Simulation summary

| formula | case | functional | remark | result |
|---|---|---|---|---|
| (101) surface of α-cristobalite SiO2 with a single-silanol density of 4.9 nm⁻² | Si atom (in SiH2; bonded to 2 H, and to O and Si of the surface) of reacted SiH2 (turned into H3OSi (with OH from the slab, on Si)), adsorbate coverage of 0.61 per nm² | PBEsol ΔSCF on r2SCAN+rVV10 geometries | not checked against measurements; other products may be lower | Si 2p3/2 binding energy shift relative to Si bonded to 2 H in gas-phase SiH2 -1.68 eV |
| amorphous Al2O3 with 7.2 F per nm² | Si atom (in F3Si; bonded to 3 F, and to O and F of the surface) of reacted SiF4 (split into F3Si (on Al, F and O) and F (on Al)), coverage 0.90 per nm² | PBEsol ΔSCF on r2SCAN+rVV10 geometries | not checked against measurements; one small patch, and a learned potential made the glass; the surface is metastable, as it has a lower form; other products may be lower | Si 2p3/2 binding energy shift relative to Si bonded to 4 F in gas-phase SiF4 -0.99 eV |
| bare β-Si3N4(0001) | Si atom (in SiH3; bonded to 3 H, and to N of the surface) of reacted SiH4 (split into SiH3 (on N and Si) and H (on Si)), coverage 0.67 per nm² | HSE06 ΔSCF on r2SCAN+rVV10 geometries | not checked against measurements; the surface is metastable, as it has a lower form; other products may be lower | Si 2p3/2 binding energy shift relative to Si bonded to 4 H in gas-phase SiH4 0.51 eV |
| bare (110)-oriented molybdenum surface | Si atom (in SiH; bonded to H, and to 3 Mo of the surface; one of 2 alike) of the adsorbed product of the step Si2H6 → SiH3* + SiH3*, adsorbate coverage of 0.89 per nm² | PBEsol ΔSCF on r2SCAN+rVV10 geometries | not checked against measurements; the product may have lower forms | binding-energy shift ΔE_B of the Si 2p3/2 level from that of Si bound to 3 H and one Si in gaseous Si2H6 after addition of the adsorbate-free surface's work function φ -2.03 eV |
| hydrogen-passivated Si(110) surface with one H per outermost Si atom | Si atom (in C3H9Si; bonded to 3 C, and to Si of the surface) of the adsorbed product of the step Si-H* + SiMe3(NMe2) → Si-SiMe3* + HNMe2, adsorbate coverage of 0.80 per nm² | r2SCAN ΔSCF on r2SCAN+rVV10 geometries | not checked against measurements; the product may have lower forms | Si 2p3/2 XPS chemical shift vs. Si bonded to N and 3 C in gas-phase DMATMS -1.29 eV; initial-state part of the Si 2p3/2 shift (relative to Si bonded to N and 3 C in gaseous SiMe3(NMe2)) 0.69 eV; final-state (screening) part of the Si 2p3/2 shift (relative to Si bonded to N and 3 C in gaseous SiMe3(NMe2)) -1.98 eV |
| bare (0001)-oriented ruthenium surface | Si atom (in C3H9Si; bonded to 3 C, and to Ru of the surface) of the adsorbed product of the step SiMe3(NMe2) → SiMe3* + NMe2*, adsorbate coverage of 0.99 per nm² | r2SCAN ΔSCF on r2SCAN+rVV10 geometries | not checked against measurements; the product may have lower forms | core-level Si 2p3/2 binding-energy shift (relative to Si bonded to N and 3 C in gaseous SiMe3(NMe2), after adding the adsorbate-free surface's work function) -1.77 eV; initial-state part of the Si 2p3/2 shift (relative to Si bonded to N and 3 C in gaseous SiMe3(NMe2), after adding the adsorbate-free surface's work function) 0.90 eV; final-state (screening) part of the Si 2p3/2 shift (relative to Si bonded to N and 3 C in gaseous SiMe3(NMe2), after adding the adsorbate-free surface's work function) -2.67 eV |
| bare (110) face of RuAl | Si atom (bonded to 2 H, and to 2 Ru of the surface) of intact adsorbed SiH2, adsorbate coverage of 1.00 per nm² | RPBE ΔSCF on r2SCAN+rVV10 geometries | not checked against measurements; at best metastable, as a reacted form is lower | E_B(Si 2p3/2) + Φ(adsorbate-free surface) − E_B(Si 2p3/2 of Si bonded to 2 H in gas-phase SiH2) -4.94 eV |